Mg2Ni2Ga (C2/c) by r²SCAN, from the Fermi surface → average Drude plasma frequency 3.93 eV
In3GaBi4 (P-43m) by r²SCAN+rVV10, from the Fermi surface → average Drude plasma frequency 3.45 eV
orthorhombic NiGe (Pnma) by r²SCAN, from the Fermi surface → average Drude plasma frequency 5.17 eV
Zr4NbZn3 (P4/mmm) by r²SCAN, from the Fermi surface → average Drude plasma frequency 3.70 eV
Rb5Sb2As2 (C2/m) by r²SCAN, from the Fermi surface → average Drude plasma frequency 1.06 eV
ScMnSi (P-62m) by r²SCAN+rVV10, from the Fermi surface → average Drude plasma frequency 1.35 eV
ZrIrGe (Pnma) by r²SCAN, from the Fermi surface → average Drude plasma frequency 2.90 eV
Sb3Te2 (R-3m) by r²SCAN, from the Fermi surface → average Drude plasma frequency 4.61 eV
Pd4Ag3 (R-3m) by r²SCAN, from the Fermi surface → average Drude plasma frequency 5.93 eV
BaGaGe (P63/mmc) by r²SCAN, from the Fermi surface → average Drude plasma frequency 3.20 eV
half-Heusler MgNiSb (F-43m) by r²SCAN, from the Fermi surface → average Drude plasma frequency 5.93 eV
NaSn4Se8 (P-3m1) by r²SCAN+rVV10, from the Fermi surface → average Drude plasma frequency 2.41 eV
Li2HgBi (F-43m) by r²SCAN+rVV10, from the Fermi surface → average Drude plasma frequency 4.65 eV
TaSe (R-3m) by r²SCAN+rVV10, from the Fermi surface → average Drude plasma frequency 1.71 eV
Pd4GaSn (Pmn21) by r²SCAN, from the Fermi surface → average Drude plasma frequency 3.80 eV
CaRhCu (Pnma) by r²SCAN, from the Fermi surface → average Drude plasma frequency 2.02 eV